Computed values

Ba2 Mn1 O6 U1 [Fm-3m]; PBEsol; theoretical maximum bandgap in the neighbourhood of the Fermi energy 1.199 eV; theoretical electronic gap between occupied and empty levels 0.000 eV
Au1 Ga2 [I4/mmm], Sn-for-Ga substitution (Sn(Ga)), -1% biaxial strain in the (001) plane, 1/16 doping; SCAN+rVV10; mean density of states in a window of roughly ±0.4 eV centred on E_F 0.266 states/eV per atom
ordered InAs0.2Sb0.8 [I-4]; WC (remark: doubtful: it includes the strain energy of another functional's geometry); ΔE_f -0.10 eV atom⁻¹
Sr2Mn2SnO8 [C2/m]; HSE06; cell length a 11.71 Å; length of lattice vector b 5.904 Å; c lattice constant 5.300 Å; mass per unit volume 5.127 g/cc; average nearest-neighbor distance ⟨d_NN⟩ 1.992 Å; angle between the a and c axes of the conventional cell 109.9 deg
SrCaAg [C2/m]; LDA; mean density of states in a window of roughly ±0.2 eV centred on E_F 0.666 states/eV per atom
ordered MgTe0.25Se0.75 [Pm-3m]; HSE06; median energy of optical excitations 6.245 eV; ΔH_mix relative to MgSe (Fm-3m) and MgTe (Fm-3m) 46.38 meV per atom
F6 Pd1 Sr1 [R-3m], (11-20) slab, 3.6-Å-thick slab; TASK; CBM depth below vacuum 5.81 eV
ordered LaSe0.5S0.5Te2, neutral La vacancy (V(La)) (next to 4 S, 1 Se and 4 Te) in a sheet, 32-atom host supercell; r²SCAN; vertical distance between the top and bottom atoms 9.254 Å; average displacement of first-nearest-neighbor atoms away from the defect site 0.086 Å; maximum host-atom displacement 0.200 Å
ordered Sn0.5Si1.5GeC [P3m1], (11-20) slab, 3.6-Å-thick slab; r²SCAN; γ_surf 0.73 J/m²
Al6 Ti1 W1 [C2/m], Hf-for-Ti substitution (Hf(Ti)), on 1 of 6 sublattice sites; PBEsol; mean density of states in a window of roughly ±0.4 eV centred on E_F 0.313 states/eV per atom
Co3 Ge4 Ni1 Ti2 [C222]; PET-OMat-S (machine-learned potential); G_VRH 47.39 GPa; Hill-averaged Young's modulus 128.5 GPa; Γ-point frequency of the computational cell's topmost phonon branch 354.8 cm-1; Voigt-Reuss-Hill Poisson ratio ν_VRH 0.355; polycrystalline longitudinal elastic wave velocity v_l 5.367 km/s; aggregate shear-wave velocity V_S 2.541 km/s
Ge1 O8 Zn6 [Fm-3m]; LDA; theoretical band gap E_g 1.24 eV
YSc2In2N5 [R3m], Si substituting for N (next to 3 In and 3 Sc), 20% Si; r²SCAN; cell length a 3.316 Å; c lattice constant 44.42 Å; average of the 6 shortest interatomic distances from the doping site 2.844 Å; atomic volume change ΔΩ/Ω_0 12.12 %
Ni2 Y1 Zn1 [Pmma], (001) slab, 13.0-Å-thick slab; HSE06 (remark: doubtful: it includes the strain energy of another functional's geometry); γ_surf 0.90 J/m²
Cu2 Ga1 La2 [P4/mbm]; PBEsol; lowest optical phonon frequency at Γ (imaginary shown as negative) 52.16 cm-1
Co3 Rh1 [P6_3/mmc]; r²SCAN (remark: without LO-TO splitting); highest-frequency Γ mode without LO–TO splitting 274 cm-1